| Compound | System | Method | Isotropic hyperfine interaction with the oxygen-17 nucleus [MHz] | Axial component of the ¹⁷O hyperfine tensor, (A∥ − A_iso)/2 [MHz] | Nuclear quadrupole coupling constant of ¹⁷O [MHz] | η_EFG | ∫(ρ↑ − ρ↓) dV over the atom's Voronoi cell [electrons] | s-projected spin magnetization within the atom's PAW sphere [electrons] |
|---|---|---|---|---|---|---|---|---|
| monoclinic HfO2 | Sc_{Hf}-Li_{i}, charge +1, spin 1/2, about C1 symmetry, nucleus: O with 1 Li at 2.07 Å, 2 Hf at 2.08 to 2.16 Å and 1 Sc at 2.10 Å, 2.62 Å from the atom with the most spin | hybrid DFT (HSE06) | -15.8 | -13.9 | -2.06 | 0.50 | 0.082 | 0.003 |